Computed values

compound  space group  theory  ħω_p [eV]  rms Fermi velocity ⟨v_F²⟩^(1/2) [×10⁵ m/s]  ρ_0 × λ [×10⁻¹⁶ Ω m²]  ħω_p,min [eV]  plasma frequency along the direction where it is highest [eV]  ρ_0λ along the best axis [×10⁻¹⁶ Ω m²]
LaPtGaAl2  I4mm  DFT (r2SCAN)  4.37  5.46  15.2  3.53  4.73  13.3